{"formula": "TiAl3N4", "sg": "I4/mmm", "xc": "HSE03", "calculated bandgap [eV]": 0.00}
{"formula": "tetragonal SrPt₂CuGa(100) surface", "sg": "I4̄m2, #119", "case": "t_film = 8.3 Å", "xc": "MS-PBEl", "average DOS within approximately ±0.2 eV of the Fermi level [states/eV per atom]": 0.476}
{"formula": "monoclinic ordered Cd₀.₄Zn₀.₆Te", "sg": "Cm, #8", "case": "neutral Hᵢ, pure-element reservoirs, 30-atom supercell", "xc": "PBEsol", "formation enthalpy [eV]": 1.85}
{"formula": "orthorhombic TaNb₂Mo₃", "sg": "Pmma, #51", "case": "neutral Ta_Nb (next to 4 Mo and 4 Nb), pure-element reservoirs, 24-atom supercell", "xc": "PBEsol", "formation enthalpy [eV]": -0.04}
{"formula": "monoclinic Ag₂SiS₃", "sg": "Cc, #9", "case": "Cd_Ag (site 1 of 2), 1 in every 12 substituted", "xc": "r2SCAN", "net spin magnetization integrated over the cell [μB]": 1, "largest local magnetic moment (spin contribution) [μB]": 0.193}
{"formula": "rhombohedral Ge₂Te₃(112̄0) surface", "sg": "R3̄m, #166", "case": "t_film = 6.1 Å", "xc": "LDA", "calculated bandgap [eV]": 0.00}
{"formula": "TiV2Se6", "sg": "C2/m", "xc": "r²SCAN+D3(BJ)", "net spin moment [μB per atom]": 0.26}
{"formula": "Cr₂GaC MAX phase", "case": "Y_Cr, 1 in every 16 substituted", "xc": "BEEF-vdW", "remark": "doubtful: it includes the strain energy of another functional's geometry", "energy of substitution [eV]": 0.71}
{"formula": "wurtzite ZnTe", "case": "Cr_Zn, 1 in every 18 substituted", "xc": "PBEsol+DMFT", "largest screened d-shell local moment in the paramagnetic phase [μB]": 4.291, "highest instantaneous on-site magnetic moment of the d electrons [μB]": 4.374}
{"formula": "orthorhombic HfWSi", "sg": "Pnma, #62", "case": "Cr_W, 1 in every 8 substituted", "xc": "r2SCAN", "a-axis length [Å]": 6.879, "lattice constant b [Å]": 3.496, "unit cell dimension c [Å]": 8.117, "average distance from the dopant site to its 6 nearest neighbors [Å]": 2.568, "relative change in volume per atom [%]": -1.038}
{"formula": "Sr3Rh4Zn2", "sg": "C2/m", "case": "(001) surface, 8.3 Å film", "xc": "PBEsol", "average DOS within approximately ±0.2 eV of the Fermi level [states/eV per atom]": 1.013}
{"formula": "trigonal LaAu₂ZnGa₂", "sg": "P3̄m1, #164", "xc": "HSEsol", "calculated bandgap [eV]": 0.00}
{"formula": "rhombohedral CuS₂", "sg": "R3̄m, #166", "case": "neutral S_Cu, supercell of 24 atoms", "xc": "HSE06", "average DOS within approximately ±0.4 eV of the Fermi level [states/eV per atom]": 0.286}
{"formula": "orthorhombic AuAl(100) surface", "sg": "Pnma, #62", "case": "t_film = 6.2 Å", "xc": "HSE06", "work function φ [eV]": 4.32}
{"formula": "orthorhombic Mg₂Pt₅Au", "sg": "Pbam, #55", "case": "neutral Au_Pt (site 2 of 3), pure-element reservoirs, 32-atom supercell", "xc": "r²SCAN-L", "remark": "doubtful: it includes the strain energy of another functional's geometry", "formation enthalpy [eV]": 0.29}
{"formula": "hexagonal SnAt₂", "sg": "P6₃mc, #186", "case": "isolated sheet, number of layers: 3", "xc": "r²SCAN+rVV10", "hole effective mass (harmonic mean over directions) [mₑ]": 1.970}
{"formula": "trigonal TlGeSbBr₆(112̄0) surface", "sg": "P312, #149", "case": "t_film = 14.3 Å", "xc": "r²SCAN+SOC", "remark": "doubtful: it includes the strain energy of another functional's geometry", "surface energy [J m⁻²]": 0.09}
{"formula": "HfRhPtIn", "case": "(100) film, about 8 Å thick", "xc": "HSE06", "average DOS within approximately ±0.2 eV of the Fermi level [states/eV per atom]": 0.482}
{"formula": "AlB2-type ScB₂", "sg": "P6/mmm, #191", "case": "Cl_B, 1 in every 16 substituted", "xc": "mBEEF", "remark": "doubtful: it includes the strain energy of another functional's geometry", "energy of substitution [eV]": 3.19}
{"formula": "monoclinic B₃NPAs", "sg": "Cm, #8", "case": "neutral N_As, pure-element reservoirs, 24-atom supercell", "xc": "WC", "remark": "doubtful: it includes the strain energy of another functional's geometry", "formation enthalpy [eV]": -1.27}
{"formula": "rhombohedral ordered W₀.₅Mo₀.₅S₁.₅Te₀.₅", "sg": "R3m, #160", "case": "neutral V_S (site 3 of 3), supercell of 24 atoms", "xc": "r²SCAN+rVV10", "net spin magnetization integrated over the cell [μB]": 0.000, "largest local magnetic moment (spin contribution) [μB]": 0.000}
{"formula": "monoclinic HfPt₂S₂Se₄", "sg": "C2/m, #12", "xc": "SevenNet-l3i5+D3(BJ) (machine-learned potential)", "lowest q = 0 optical phonon frequency ν_opt (minus sign if imaginary) [cm-1]": 25.44}
{"formula": "Cs4Au2AsSb", "sg": "Amm2", "case": "neutral Au-on-Sb antisite, 32-atom cell", "xc": "HSE06", "mean outward relaxation of the nearest neighbours around the defect [Å]": 0.362, "max. displacement of host atoms [Å]": 0.489}
{"formula": "rhombohedral PtPdAgB", "sg": "R3m, #160", "xc": "PBEsol", "remark": "without LO-TO splitting", "highest phonon wavenumber at q = 0 (without LO–TO splitting) [cm-1]": 515}